According to r2SCAN+rVV10, BaCd2Cl6 (P-31m) has a crystallographic density Dx of 3.65 g/cm³, a ΔE vs. competing phases of 42 meV/atom and a cohesive energy per atom of 3.34 eV atom⁻¹.

According to r2SCAN, Sc2OS2 (C2/m) has a crystallographic density Dx of 3.06 g/cm³, a ΔE vs. competing phases of 50 meV/atom and a cohesive energy per atom of 6.08 eV atom⁻¹.

At the r2SCAN+rVV10 level, MgGaAlS4 (I-4) shows a crystallographic density Dx of 2.71 g/cm³, a ΔE vs. competing phases of 19 meV/atom and a cohesive energy per atom of 4.22 eV atom⁻¹.

According to r2SCAN+rVV10, Ag2HgSnSe2S2 (C2) has a crystallographic density Dx of 6.06 g/cm³, a ΔE vs. competing phases of 25 meV/atom and a cohesive energy per atom of 3.02 eV atom⁻¹.

At the r2SCAN level, Cs2SiO2(OH)2 (P-1) shows a crystallographic density Dx of 3.92 g/cm³, a ΔE vs. competing phases of 47 meV/atom and a cohesive energy per atom of 4.46 eV atom⁻¹.

According to r2SCAN, tetragonal SrSnO3 (I4/mcm) has a crystallographic density Dx of 6.38 g/cm³, a ΔE vs. competing phases of 7 meV/atom and a cohesive energy per atom of 5.19 eV atom⁻¹. When SrSnO3 (orthorhombic, Pnma) is measured, the density is 6.56 g/cm³ (powder, X-ray density).

According to r2SCAN, Ni5Si2 (Cccm) has a crystallographic density Dx of 7.66 g/cm³, a ΔE vs. competing phases of 45 meV/atom, a cohesive energy per atom of 5.09 eV atom⁻¹ and an electronic DOS g(EF) of 0.49 per eV per atom. When Ni5Si2 (hexagonal, P321) is measured, the density is 7.58 g/cm³.

According to r2SCAN+U, CrTi2O5 (P-1) has a crystallographic density Dx of 4.48 g/cm³ and a ΔE vs. competing phases of -1 meV/atom.